Calculated properties

crystal; symmetry; functional; mismatch between the filled Ni d states and copper's [eV]
full-Heusler Ni2NbSn; -; r²SCAN; 0.75
NiGeAs; Pmn21; r²SCAN; 0.40